Computed values

Crystal	Symmetry	Case	Method	Remark	Result
HfS$_{8}$Sn$_{2}$Ta	-	two-dimensional (2D) nanosheet, both in-plane lattice constants changed by -0.75%	PET-OMat-S (machine-learned potential)	-	energy relative to the unstrained cell 1.134 meV/atom; mean in-plane stress, positive in tension -0.626 N/m
orthorhombic AuLa$_{4}$LiO$_{8}$	Cmmm, #65	uniaxial strain ∥ [001]: +4.5%	PBEsol	-	energy relative to the unstrained cell 20.99 meV/atom; uniaxial stress, positive in tension 10.37 GPa
Ru5Cu2Al7	P4/mmm	+2.4% biaxial strain in the (001) plane, other dimensions held	PET-OMat-S (machine-learned potential)	-	energy relative to the unstrained cell 17.70 meV/atom; mean in-plane stress, positive in tension 8.314 GPa
CsCl-type LiAu	Pm-3m	+3% biaxial strain in the (111) plane, other dimensions held	r2SCAN	doubtful	energy relative to the unstrained cell 7.502 meV/atom